DFT results

Ag1 Hf2 in I4/mmm, #139, r2SCAN structure by PBEsol + Boltzmann transport with a constant mean free path (remark: not checked against measurements) -> transverse orbital magnetoresistance Δρ/ρ (averaged over three axes, with field times mean free path at 100 T nm) 0.58 %, transverse orbital magnetoresistance Δρ/ρ (averaged over three axes, with field times mean free path at 1000 T nm) 26 %, longitudinal orbital magnetoresistance Δρ/ρ (averaged over three axes, with field times mean free path at 100 T nm) 0.56 %, longitudinal orbital magnetoresistance Δρ/ρ (averaged over three axes, with field times mean free path at 1000 T nm) 20 %